First-principles data

Crystal  Space group  Case  Method  Result
Al₆CoRh₅  Immm  -  DFT (r2SCAN)  density of states at the Fermi energy 0.27 per eV per atom
Au₅Cu₆Pt  Immm  -  DFT (r2SCAN)  product of resistivity and electron mean free path along the least favourable axis 13.4 ×10⁻¹⁶ Ω m²
AsBaFe₂P  I4mm  -  DFT (r2SCAN)  Fe–P nearest-neighbor distance 2.33 Å; Fe–As nearest-neighbor distance 2.43 Å; Ba–P nearest-neighbor distance 3.40 Å
La3Ni2Ga4  C2/m  -  DFT (r2SCAN)  imaginary dielectric function ε2 (interband only) at 3 eV 14; imaginary dielectric function ε2 (interband only) at 5 eV 7.5
Sc3IrIn2  Cmmm  -  DFT (r2SCAN)  average partial charge on scandium by Bader partitioning 1.48 e; average partial charge on iridium by Bader partitioning -2.39 e; average partial charge on indium by Bader partitioning -1.02 e
SeZr  P6₃/mmc  -  DFT (r2SCAN)  Zr–Se nearest-neighbor distance 2.75 Å
As₂Ge₂Te₅  P3̄m1  -  r2SCAN+rVV10  EFG Vzz (Ge) 0.54 ×10²¹ V/m²; asymmetry parameter of the electric field gradient at Ge 0.00; size of the Ge NMR quadrupolar coupling CQ 2.55 MHz; max. NQR freq. (Ge) 0.425 MHz; EFG Vzz (As) -0.30 ×10²¹ V/m²; asymmetry parameter of the electric field gradient at As 0.00
GdMn₃O₁₂V₄  R3̄  155Gd Mössbauer spectrum  DFT (r2SCAN)  δ(Gd) relative to the SmPd₃ source 0.69 mm/s; eQV_zz(Gd) -0.97 mm/s; EFG Vzz (Gd) -2.20 ×10²¹ V/m²; asymmetry parameter of the electric field gradient at Gd 0.00